Simulation summary

Calculations on IrPtRu2Ni4Si4 (I4mm) with PBEsol (remark: doubtful: the cell and its end members may not have kept one structure) yield a ΔE_mix vs. P4mm PtRuNi2Si2 and P4mm IrRuNi2Si2 of -1.453 meV atom⁻¹.